At the PET-OMat-S (machine-learned potential) level, CdZn (space group Pm-3m) (remark: doubtful: the cell is unstable against strain in DFT) shows a C11 of 22.15 GPa, a C12 of 53.96 GPa and a C44 of -11.27 GPa.